Hg2In2Te (R-3m) was studied in r2SCAN+rVV10, where its magnetization M equals 0.00 μB/atom.